DFT results

amorphous organosilicate dielectric (SiCOH) containing one -CH3 group per silicon atom (simulated as Si22C22O33H66), reaction Si-CH3 + CH3OH → Si-OCH3 + CH4 of one molecule with one Si-CH3 bond, at one 1.84 Å bond picked for a low transition state, with the attacked Si bonded to 3 O and 1 C, and the leaving C to 3 H and 1 Si at angles of 111°, 111° and 112° to the bond, with the molecule beside it, before it reacts | r2SCAN+rVV10 (remark: the glass is a bond-switching model) | atoms-in-molecules (AIM) charge on the Si undergoing attack: 3.14 e | partial charge (Bader) on the leaving C: -0.76 e | Bader charge on the O atom of the molecule: -1.19 e | Bader charge on the transferred H atom: 0.62 e
rutile TiO2 with 1 Y for Ti and 1 Cl for O in 16 formula units, lowest arrangement found, stress-free, space group Cm, the ideal rutile cell's axes a ≤ b | LDA (remark: the same calculation in PBEsol on the r2SCAN+rVV10 structure missed its lab check; the rutile cell can't hold a distortion that may lower it; its symmetry isn't settled) | ε_∞ along a: 6.66 | electronic dielectric constant ε_∞ along b: 6.66 | high-frequency dielectric constant along c: 7.93
H2 adsorbed on Ru(10-15) precovered with 2.4 PhEt per nm², 1.69 nm² cell, PhEt: ethylbenzene | RPBE//rev-vdW-DF2 (remark: the same calculation in rev-vdW-DF2 missed its lab check on clean surfaces; an adsorbed state may be short-lived; it may split as it lands) | adsorption energy E_ads (negative = bound): 0.01 eV
a-In–Ga–Zn–O with cation ratio In:Ga:Zn = 3:1:1, O atom (bonded to 3 In; to 4 In without the defect; 3.81 Å from the defect) at interstitial H (charge +1; as a hydroxyl; nearest metals In at 2.3 Å, In at 2.6 Å, In at 2.7 Å, In at 2.9 Å and In at 3.3 Å) | LAK on r2SCAN geometries (remark: such values missed their lab check; a learned potential made the glass; includes a lasting rearrangement of the glass) | C_Q (e²qQ/h) of ¹⁷O: 3.54 MHz
aqueous-phase Si–P bond scission in the cluster model SiF3–PH2 of P-doped Si, etchant OH⁻, 3 further explicit waters, etchant at 1 mol/L, associative path | LC-ωPBE-D3(BJ)/SMD//B3LYP-D4 (remark: this method missed its lab check) | activation free energy at 25 °C (largest rise from the reactants or any earlier minimum): 68.6 kJ/mol | log10(k_Eyring/s⁻¹) per bond at 25 °C with 1 mol/L etchant: 0.8
4H-silicon carbide, Si-site Mg paired with C on the Si site (MgSi–CSi), on the hexagonal site of Si and the quasi-cubic site of Si, net spin 2 μB at charge 0 and 1 μB at charge -1, in a metastable form at charge -1 | r²SCAN (remark: the spin is unsure; such energies were too low in their lab check) | vertical luminescence energy for conduction-band electron capture, initial defect charge 0: 1.85 eV | vertical absorption energy for exciting an electron from the defect at charge -1 to the conduction band: 2.33 eV | vertical PL energy, valence band hole captured by the defect at q = -1: 0.28 eV | vertical photoionisation energy for hole release from charge state 0: 0.75 eV
the reaction Mo((CH3)3CN)2Cl2* → Mo(CH3C(CH2)(CH3)N)((CH3)3CN)Cl2* + H* on Mo(110) precovered with 11.4 O per nm², 1.75 nm² cell | rev-vdW-DF2 (remark: the layer has a lower arrangement that the search missed; the barrier may be too high, as the path starts above the reactants' lowest state; the layer rearranges into a higher form than its reference, and a lower one may exist) | r(C···H) of the scissile bond in the transition structure: 1.57 angstrom | ν‡ (magnitude of the imaginary frequency, fixed slab): 390 cm-1 | net QTAIM charge on the adsorbate in the transition state: -1.25 e | E_ZPE(TS) − E_ZPE(IS): -0.16 eV
the aqueous cleavage of the Si-N bond of Si(NH2)3-NHSi(CH3)3 (a cluster model of SiCN) by water (helped by H3PO4), 3 further explicit waters, etchant at 1 mol/L, associative path | PBE0-D3(BJ)/SMD//B3LYP-D4 (remark: this method missed its lab check; the change with temperature is unreliable; probably overstates the barrier, as another protonated group would leave first; another of the molecules may react from a side branch more easily; rough, as its top isn't a saddle; ωB97M-V's Si-N barriers are far below those from measured etch rates) | log10(k_Eyring/s⁻¹) per bond at 80 °C with 1 mol/L etchant: 6.8 | log10(k_Eyring/s⁻¹) per bond at 160 °C with 1 mol/L etchant: 8.3
aqueous reaction H2O + H10Si5 (SMILES [SiH2]1[SiH2][SiH2][SiH2][SiH2]1) → SiH2(OH)(SiH2SiH2SiH2SiH3), undissociated molecules at 1 mol/L in pure water, no explicit solvent | r2SCAN-D4/SMD//B3LYP-D4 (remark: checked against only a few measurements) | reaction free energy at 25 °C: -46.5 kJ/mol
InN (P63mc) with Si on 6.25% of the In sites (2.0×10²¹ cm⁻³), periodic array of neutral dopants, at the undoped r2SCAN lattice, no spin-orbit coupling | LAK on r2SCAN geometries (remark: not checked against measurements) | zone-folding-corrected Fermi velocity ratio v_F(doped)/v_F(undoped band): 0.92 | unfolded spectral weight at the Fermi wave vector k_F: 80 % | contribution of silicon orbitals to the band on the Fermi surface (FS): 2.7 % | wavefunction weight of the undoped band on the replaced atom at k_F: 2.6 %
reaction HI* + O* → OH* + I* on Sc/Si-terminated ScSi(010) (axes c < a < b) | harmonic transition-state theory on r2SCAN+rVV10//rev-vdW-DF2 (remark: the same calculation in rev-vdW-DF2 missed its lab check on barriers) | base-10 logarithm of the per-site forward rate constant in s⁻¹ at 200 °C and unit coverages: 12.6 | base-10 logarithm of the per-site forward rate constant in s⁻¹ at 300 °C and unit coverages: 12.5 | base-10 logarithm of the per-site forward rate constant in s⁻¹ at 400 °C and unit coverages: 12.5 | log10(k_rev/s⁻¹) at 300 °C, per site at unit coverages: -8.6
bixbyite yttrium oxide, vacancy on the O sublattice paired with Y-site Ge (VO–GeY), charge 0, spin 1/2, on the Y site with 6 O at a mean 2.28 Å, about C1 symmetry, nucleus: Y with 5 O at 2.17 to 2.31 Å, 3.71 Å from the atom with the most spin | HSE06 (remark: this charge is never the stable one; the isotropic part lacks core polarization) | ⁸⁹Y isotropic hyperfine coupling constant: -22.3 MHz | axial component b of the ⁸⁹Y hyperfine tensor (where A∥ = a + 2b): -2.71 MHz
SiH3SiHSiH3 adsorbed on Si-terminated tetragonal WSi2(112) precovered with 6.4 Br per nm², 1.24 nm² cell | r2SCAN+rVV10//rev-vdW-DF2 (remark: the same calculation in rev-vdW-DF2 missed its lab check on clean surfaces; the surface itself rearranges; the layer rearranges into a higher form than its reference, and a lower one may exist; the layer has a lower arrangement that the search missed) | formation energy w.r.t. SiH4(g) + H2(g): -0.39 eV | ΔΔE_ads vs. clean surface (positive = weaker binding): 0.76 eV
Aurivillius-phase strontium bismuth tantalate (Cmc21), Sr-site Er (ErSr) | DD-RSH-CAM (remark: a further charge may be stable; this method missed its lab check) | max. stable charge state q: 1 e | lowest stable defect charge state: 0.00 e
the intermediate in the aqueous cleavage of the Si-N bond of Si(NHSiH3)2(NH2)-NH2 (a cluster model of silicon nitride) by HF with H3PO4, 3 further explicit waters, etchant at 1 mol/L, its parts already together, associative path; at this point: adduct | B3LYP-D4/C-PCM | Si(central)–N(leaving) bond length: 1.866 angstrom | Si–F bond distance (new bond): 1.714 angstrom | angle θ between the newly formed bond and the bond to the leaving group (LG): 87 deg
single H atom adsorbed on monolayer MoSe2 | rev-vdW-DF2 (remark: not checked against measurements) | energy change on adsorbing an isolated atom on the surface (negative if bound): -1.128 eV